{"formula": "intermetallic RuGa2", "sg": "Fddd", "case": "-1% isotropic strain within the (100) plane", "xc": "r2SCAN", "longest distance from Ru to its first shell of neighbours [Å]": 2.749, "strain normal to the (100) plane [%]": 0.680}